Calculated properties

Pt3Ni4Cu in I4/mmm
functional: r2SCAN
remark: doubtful
compression modulus: 222 GPa

KLi2IrH6 in P-3m1
functional: SG4
compression modulus: 22 GPa

Y3Zn2Ga in P-3m1
functional: HSE06
compression modulus: 65 GPa

Al2B2PAs3 in Cm
functional: PET-OMat-S (machine-learned potential)
compression modulus: 93 GPa

LiCoO2 in P6_3/mmc
functional: AM05
compression modulus: 161 GPa
observed: LiCoO2 (R-3m): bulk modulus 149 GPa

SrAu4Bi4 in I4/m
functional: PBEsol
compression modulus: 54 GPa

Cd3NbAu4 in P4/mmm
functional: HSE06
compression modulus: 118 GPa

Fe3Co2PtNi2 in Fmmm
functional: r2SCAN
remark: doubtful: it relaxed to a cell whose proportions differ from the given one's by over 8%
compression modulus: 200 GPa

SrMoTeO6 in P312, on the lattice of SrMnTeO6
functional: r2SCAN
compression modulus: 141 GPa

Mg4La2PtAg in Amm2
functional: r2SCAN
compression modulus: 55 GPa

BaCoNi3O8 in R-3m
functional: CHGNet 0.3.0 (machine-learned potential)
compression modulus: 71 GPa

CuNiAl in P3m1
functional: PBEsol
compression modulus: 145 GPa

InGeO3 in P-31m
functional: r2SCAN
compression modulus: 115 GPa

As in Pm-3m
functional: PET-OMAD-S (machine-learned potential)
compression modulus: 82 GPa
observed: As (R-3m): bulk modulus 63.1 GPa (298 K)

W3Ru3AgAl in Pmm2
functional: r2SCAN
remark: doubtful: the cell is unstable against strain in DFT
compression modulus: 245 GPa

Cd2HgZnSeTe3 in Pmm2
functional: PET-OMat-S (machine-learned potential)
compression modulus: 38 GPa

SrPtAs2 in Cmcm
functional: PET-OMat-S (machine-learned potential)
compression modulus: 79 GPa

TaPd2Au in R-3m
functional: PET-MAD-S 1.6 (machine-learned potential)
compression modulus: 143 GPa

Sc5Ag4Sn in P4/mmm
functional: HSE06
compression modulus: 82 GPa

Ir4Cu3Al in I4/mmm
functional: r2SCAN
compression modulus: 257 GPa

TiV4Mo in Cmmm
functional: HSE06
compression modulus: 195 GPa

Zr2AuNiCu2In2 in P-4m2
functional: r2SCAN
compression modulus: 138 GPa

BaPb2Te3 in P-3m1
functional: PBEsol
compression modulus: 40 GPa

HgZnSTe in R3m
functional: Stillinger-Weber (force field)
compression modulus: 65 GPa